First-principles data

* β-CuPd, 1 + 1 superlattice: vdW-DF-cx direction-averaged Drude plasma frequency 5.956 eV, directionally averaged resistivity–mean free path product 9.246 10⁻¹⁶ Ω m²
* MoTe2, two-dimensional (2D) nanosheet, two layers, turned 180°, Te over Mo: rev-vdW-DF2 E_vac − E_VBM 5.03 eV